Calculated properties

PBE+SOC predicts that a free-standing 2D crystal of MoSe$_{2}$ (remark: doubtful) has a CBM effective mass of 0.52 m0.
BLYP predicts that α-Si3N4 (space group P31c) (+4.5% shear strain between [1-100] and [0001]) has a CBM effective mass of 0.70 m0. Measurements on Si3N4 (amorphous) find an electron mass of 0.5 m_e (film, approximate value).
DFT-PBEsol predicts that CdCs$_{2}$I$_{6}$Sn (space group P4/m, no. 83) (+1.5% biaxial strain in the (100) plane) (remark: doubtful) has a CBM effective mass of 0.37 m0.
DFT-r2SCAN gives La$_{2}$N$_{2}$S$_{2}$Zr (space group P-6m2, no. 187) a CBM effective mass of 0.39 m0.